Sr2Cu (Pnma)
functional: r²SCAN+SOC
remark: doubtful: it includes the strain energy of another functional's geometry
E_f: -0.04 eV atom⁻¹